monoclinic ZrO2 [P21/c], Hg on Zr's site, charge -1, spin 1/2, about C1 symmetry, nucleus: O with 3 Zr at 2.05 to 2.16 Å, 2.68 Å from the atom with the most spin by DD-PBE0 on HSE06 geometries (remark: this charge is never the stable one) → a_iso(¹⁷O) -3.48 MHz, A_dip(¹⁷O) (A∥ = A_iso + 2A_dip) -4.28 MHz, ¹⁷O nuclear quadrupole coupling e²Qq/h -0.47 MHz, ∫(ρ↑ − ρ↓) dV over the atom's Voronoi cell 0.025 electrons
corundum (Al₂O₃), Co at an interstitial site, charge +1, spin 1, about S6 symmetry, nucleus: O with 4 Al at 1.88 to 2.03 Å and 1 Co at 2.05 Å, 2.05 Å from the atom with the most spin, mean of 6 alike by DD-PBE0 on HSE06 geometries → a_iso(¹⁷O) -18.8 MHz, A_dip(¹⁷O) (A∥ = A_iso + 2A_dip) -3.82 MHz, ¹⁷O nuclear quadrupole coupling e²Qq/h 1.74 MHz, ∫(ρ↑ − ρ↓) dV over the atom's Voronoi cell 0.028 electrons
HfZrO4 [Pc], Al on Zr's site next to La on Hf's site, polar orthorhombic phase, Hf and Zr in alternate (001) planes, charge -1, spin 1/2, about C1 symmetry, nucleus: O with 1 Al at 1.88 Å, 1 Hf at 2.11 Å, 1 O at 2.11 Å and 1 La at 2.49 Å, with the most spin by PBEsol on HSE06 geometries (remark: this charge is never the stable one) → a_iso(¹⁷O) -38.0 MHz, A_dip(¹⁷O) (A∥ = A_iso + 2A_dip) -67.1 MHz, ¹⁷O nuclear quadrupole coupling e²Qq/h -6.11 MHz, ∫(ρ↑ − ρ↓) dV over the atom's Voronoi cell 0.431 electrons
monoclinic HfO₂, complex of substitutional Sc on the Hf site and H at an interstitial site, charge -1, spin 1/2, about C1 symmetry, nucleus: O with 1 H at 0.99 Å, 1 Sc at 2.12 Å and 2 Hf at 2.19 to 2.21 Å, 2.19 Å from the atom with the most spin by HSE (remark: this charge is never the stable one) → a_iso(¹⁷O) -36.4 MHz, A_dip(¹⁷O) (A∥ = A_iso + 2A_dip) -9.40 MHz, ¹⁷O nuclear quadrupole coupling e²Qq/h -5.99 MHz, η 0.19, ∫(ρ↑ − ρ↓) dV over the atom's Voronoi cell 0.053 electrons, spin-up minus spin-down s occupation in the atom's PAW sphere 0.004 electrons